Calculated properties

an O vacancy with added N near the interface of amorphous HfO2 on amorphous Al2O3, 0.1 Å into the amorphous Al2O3 from interface 1 by r2SCAN (remark: one site in one model; shallow levels aren't counted; the defect moves or rebonds away from this site; includes a wider rearrangement of the stack; a more oxidized form may be more stable; its depth differs with its charge) => q(E_F = E_VBM), a-HfO2 5 e, equilibrium defect charge in the n-type limit, E_F = E_C of amorphous HfO2 -1 e
O vacancy with added N near the amorphous HfO2/amorphous SiO2 interface (model 2), a-HfO2 side of interface 1, d = 1.0 Å by HISS (remark: one site in one model; shallow levels aren't counted; includes a wider rearrangement of the stack; a more oxidized form may be more stable) => q(E_F = E_VBM), a-HfO2 5 e, equilibrium defect charge in the n-type limit, E_F = E_C of amorphous HfO2 -1 e